Calculated properties

gaseous W(CO)2 (name: dicarbonyltungsten) was studied in ωB97M-V without VV10//ωB97X-D3(BJ), where its magnitude of the dipole moment equals 5.71 D.
gaseous ZnCl(OMe) (name: chloro(methoxo)zinc) was studied in ωB97M-V without VV10//ωB97X-D3(BJ), where its magnitude of the dipole moment equals 1.52 D.
Within ωB97X-D3(BJ), gaseous SiF3 is found to have a permanent electric dipole moment (μ) of 1.17 D.
Within ωB97M-V without VV10//ωB97X-D3(BJ), gaseous WHF (name: fluorohydridotungsten) is found to have a magnitude of the dipole moment of 2.02 D.